DFT results

- Ag3ZrCl7 in Cm: r2SCAN+rVV10 m$_e$*[010] 1.2 m0, electron effective mass along a direction 6° from the reciprocal axis c* 2.7 m0, effective electron mass at 6° to the a direction 4.7 m0
- rhombohedral BiAlSe$_2$ in R-3m, no. 166: r2SCAN+rVV10 enthalpy of formation -0.68 eV/atom
- monoclinic Sc$_8$HfZr$_2$ in C2/m, no. 12: r²SCAN average QTAIM atomic volume of Sc 19.6 Å³, average QTAIM atomic volume of Hf 38.2 Å³, average QTAIM atomic volume of Zr 36.4 Å³
- orthorhombic TaMoB$_4$ in Immm, no. 71: r²SCAN shortest B–B distance 1.77 angstrom, Mo–B nearest-neighbor distance 2.41 angstrom, Ta–B nearest-neighbor distance 2.41 angstrom
- Rb2Li2PbO4 in C2/m: r2SCAN+SOC valence-band spin splitting Δ$_v$ 0.00 meV, valence-band linear Rashba/Dresselhaus spin-splitting coefficient 0.00 eV Å, conduction-electron spin splitting 0.00 meV, spin-splitting coefficient α$_{CB}$ 0.00 eV Å
- triclinic AuPI$_3$ in P-1, no. 2: r2SCAN+rVV10 enthalpy of formation -0.04 eV/atom
- Se in P212121: r2SCAN+rVV10 shifted to the HSE06 gap calculated blueshift of the absorption onset from the bandgap 0.09 eV, energy at which direct absorption first reaches 10 per micrometre 2.51 eV, direct-transition absorption coefficient α(589 nm) 0.00 per μm, ideal solar cell efficiency for a 0.5 μm thick absorber with direct absorption only 14.7 %
- triclinic Li$_2$SrNpBr$_8$ in P-1, no. 2: r2SCAN+rVV10 hole effective mass along a direction 10° from [110] 8.0 m0, hole effective mass along a direction 22° from [1−10] 12 m0, hole effective mass at 20° from the c* axis 13 m0